DFT results

Ba2CuO2Br (R-3m)
functional: derived from HSE06, and from the study of self-trapping (r2SCAN, with the carrier's self-interaction removed), with any spin-orbit correction
theoretical band gap, with any spin-orbit shift, less the depth of the self-trapped hole's level: 2.74 eV

Rb2SeS (P31m)
functional: derived from HSE06, and from the study of self-trapping (r2SCAN+rVV10, with the carrier's self-interaction removed), with any spin-orbit correction
theoretical band gap, with any spin-orbit shift, less the depth of the self-trapped hole's level: 1.36 eV

normal spinel MgAl2O4
functional: derived from HSE06, and from the study of self-trapping (r2SCAN, with the carrier's self-interaction removed), with any spin-orbit correction
theoretical band gap, with any spin-orbit shift, less the depth of the self-trapped hole's level: 5.09 eV

orthorhombic CaTiO3 (Pnma)
functional: derived from HSE06, and from the study of self-trapping (r2SCAN, with the carrier's self-interaction removed), with any spin-orbit correction
theoretical band gap, with any spin-orbit shift, less the depth of the self-trapped hole's level: 2.48 eV